{"formula": "MgLi₂S₂", "sg": "No. 164", "xc": "r2SCAN", "net spin moment [μB per atom]": 0.0}
{"formula": "Pt₃Na₅B", "sg": "No. 189", "xc": "r2SCAN", "net spin moment [μB per atom]": 0.0}